{"formula": "Bi4 S1 Se5", "case": "Ga_Bi (site 2 of 4) in a sheet, 1 in 8", "xc": "PBE0@PBE", "calculated max. energy gap near EF [eV]": 2.188, "calculated highest occupied to lowest unoccupied eigenvalue gap [eV]": 2.188}